Computed values

amorphous InGaZnO4 (cooled at 270 K/ps), O atom (bonded to 3 In and 1 Ga; to 2 In and 1 Ga without the defect; 3.63 Å from the defect) at an O vacancy holding one H (charge -1; as H on metal; the missing O was bonded to 2 In and 1 Ga; nearest metals Zn at 1.5 Å, In at 1.9 Å, Zn at 2.1 Å, Zn at 2.6 Å and Ga at 3.0 Å) | HSE06 on r²SCAN geometries (remark: such values missed their lab check; a learned potential made the glass; metals trap two of the electrons, and in HSE06 such forms are almost never as stable as charge +1; includes a lasting rearrangement of the glass) | electric quadrupole coupling constant C_Q of the O-17 nucleus 4.43 MHz